Calculated properties

With RPBE//r2SCAN+rVV10, we obtain for initially bare GaAs(110), after adsorbing 8.9 Br per nm² (1.35 nm² cell) (remark: a rebuilt layer, which a real surface needn't reach; r2SCAN+rVV10 missed its lab check on level shifts) a ΔE<sub>vac</sub> vs. the unmodified surface (referenced to the potential deep in the slab) of 0.80 eV.

With HSE06//r2SCAN+rVV10, we obtain for NH<sub>2</sub>/NH-terminated a-Si<sub>3</sub>N<sub>4</sub> after NH<sub>2</sub> → F exchange at 3.4 sites/nm² (rearranged structure) (1.16 nm² slab cell) (remark: a rebuilt layer, which a real surface needn't reach; one patch of a glass that a learned potential made; the starting surface has a lower form) a ΔE<sub>vac</sub> vs. the unmodified surface (referenced to the potential deep in the slab) of 1.10 eV.

Calculations on the originally bare (1-102) face of alpha-Al<sub>2</sub>O<sub>3</sub> with 4.1 oxygen atoms removed per square nanometer and 2 F put in place of each (1.22 nm² slab cell) with HSE06//r2SCAN+rVV10 (remark: a rebuilt layer, which a real surface needn't reach) yield a ΔE<sub>vac</sub> vs. the unmodified surface (referenced to the potential deep in the slab) of 1.66 eV.

Calculations on AlN(0001) carrying 0.75 F per outermost Al atom, with 6.0 N/nm² each replaced by 3 F (1.00 nm² slab cell) with HSE06//r2SCAN+rVV10 (remark: a rebuilt layer, which a real surface needn't reach; the polar slab has an unscreened field) yield a ΔE<sub>vac</sub> vs. the unmodified surface (referenced to the potential deep in the slab) of 0.06 eV.

With r2SCAN+rVV10, we obtain for 7.5 H/nm² adsorbed on the initially bare 4H-SiC (11-20) surface (1.07 nm² slab cell) (remark: this method missed its lab check on level shifts) a ΔE<sub>vac</sub> vs. the unmodified surface (referenced to the potential deep in the slab) of -0.56 eV.

Calculations on GaN(0001), with OH on three in four of the top Ga atoms and H2O on the rest, after adsorbing 5.7 HCl per nm² (1.05 nm² cell) with RPBE//r2SCAN+rVV10 (remark: a rebuilt layer, which a real surface needn't reach; the polar slab has an unscreened field; the starting surface has a lower form) yield a ΔE<sub>vac</sub> vs. the unmodified surface (referenced to the potential deep in the slab) of 1.38 eV.

With r2SCAN+rVV10, we obtain for originally bare MgO(100) in which 5.7 O per nm² were replaced by 2 Br apiece (1.41 nm² slab cell) (remark: a rebuilt layer, which a real surface needn't reach) a ΔE<sub>vac</sub> vs. the unmodified surface (referenced to the potential deep in the slab) of 2.38 eV.

Calculations on α-quartz SiO2(10-10) with 7.6 vicinal silanols per nm², after adsorbing 1.5 HF per nm² (1.31 nm² slab cell) with RPBE//r2SCAN+rVV10 yield a ΔE<sub>vac</sub> vs. the unmodified surface (referenced to the potential deep in the slab) of 0.05 eV.

With r2SCAN+rVV10, we obtain for tetragonal SrTiO<sub>3</sub>(001) with SrO termination, initially bare, after uptake of 9.9 HF/nm² (1.21 nm² slab cell) (remark: a rebuilt layer, which a real surface needn't reach) a ΔE<sub>vac</sub> vs. the unmodified surface (referenced to the potential deep in the slab) of 2.50 eV.

Calculations on initially bare InP(110), after adsorbing 1.4 Br per nm² (1.47 nm² cell) with HSE06//r2SCAN+rVV10 (remark: r2SCAN+rVV10 missed its lab check on level shifts) yield a ΔE<sub>vac</sub> vs. the unmodified surface (referenced to the potential deep in the slab) of 0.41 eV.

With r2SCAN+rVV10, we obtain for initially bare bixbyite Y2O3(111), after replacing 9.3 O per nm² by S (1.94 nm² cell) (remark: a rebuilt layer, which a real surface needn't reach) a ΔE<sub>vac</sub> vs. the unmodified surface (referenced to the potential deep in the slab) of 1.55 eV.

Calculations on the clean hexagonal La<sub>2</sub>O<sub>3</sub>(0001) surface after substitution of 7.5 O nm⁻² by 2 F each (1.20 nm² slab cell) with rev-vdW-DF2//r2SCAN+rVV10 (remark: a rebuilt layer, which a real surface needn't reach) yield a ΔE<sub>vac</sub> vs. the unmodified surface (referenced to the potential deep in the slab) of -0.21 eV.

Calculations on F-substituted OH/Si(111) (one OH atop each outermost Si, 5.2 OH per nm² replaced) (1.15 nm² slab cell) with RPBE//r2SCAN+rVV10 (remark: r2SCAN+rVV10 missed its lab check on level shifts) yield a ΔE<sub>vac</sub> vs. the unmodified surface (referenced to the potential deep in the slab) of 1.28 eV.

With RPBE//r2SCAN+rVV10, we obtain for initially bare rutile GeO2(110), after adsorbing 5.6 HF per nm² (1.07 nm² cell) (remark: sensitive to the slab's thickness) a ΔE<sub>vac</sub> vs. the unmodified surface (referenced to the potential deep in the slab) of -0.14 eV.

With r2SCAN+rVV10, we obtain for initially bare m-HfO<sub>2</sub>(-111) after substitution of 6.9 O/nm² by 2 Br per O removed (1.31 nm² slab cell) (remark: a rebuilt layer, which a real surface needn't reach) a ΔE<sub>vac</sub> vs. the unmodified surface (referenced to the potential deep in the slab) of 2.05 eV.

Calculations on H-terminated Ge(110) (one H per top Ge atom) with 2.2 HCl per nm² adsorbed (1.36 nm² slab cell) with rev-vdW-DF2//r2SCAN+rVV10 (remark: a rebuilt layer, which a real surface needn't reach; r2SCAN+rVV10 missed its lab check on level shifts) yield a ΔE<sub>vac</sub> vs. the unmodified surface (referenced to the potential deep in the slab) of 0.54 eV.